We ran TM on Fe2PtNi3 (P4/mmm) and found that its density of states within about 0.2 eV of the Fermi energy is 0.966 states/eV per atom, its spin polarisation near the Fermi level is -56.94 % and its maximum spin magnetic moment on a single atom is 2.733 μB.